[AM05] CrNiO2 in P3m1 (remark: doubtful: it includes the strain energy of another functional's geometry): ΔHf = -0.88 eV/atom
[r2SCAN] Al12As9SbP2 in Pm: calculated E_gap = 1.61 eV
[HSEsol] 8H-SiC in P63mc, started as P63mc (form 1): calculated E_gap = 2.64 eV [experiment: band gap 2.86 eV (8H, indirect, exciton gap)]
[PET-OMat-S (machine-learned potential)] PtNi4Si10 in Immm: modulus of rigidity (Hill average) = 35.68 GPa, isotropic Young's modulus in the Voigt–Reuss–Hill (VRH) scheme = 99.17 GPa, ν (Hill average) = 0.390, longitudinal wave velocity of the polycrystalline aggregate = 5.912 km s⁻¹, isotropic aggregate VS = 2.515 km s⁻¹, Debye characteristic temperature from elastic data = 351.6 K